Simulation summary

When RuCuAl₂(110) (Fm3̄m) (6.3 Å thick film) is calculated with rev-vdW-DF2 (remark: doubtful: it includes the strain energy of another functional's geometry), the surface energy σ is 1.6 J/m².